First-principles data

When MgF2 (P42/mnm) is measured, the formation enthalpy is -3.8839 eV/atom (sellaite, 298.15 K). Calculations on rutile MgF2 in P42/mnm with PBE yield a formation enthalpy of -3.55 eV atom⁻¹.
Calculations on CdMnTi2O6 in R-3 (R-3 order with 100% unlike pairs) with r²SCAN (remark: doubtful: it includes the strain energy of another functional's geometry) yield a formation enthalpy of -2.71 eV atom⁻¹.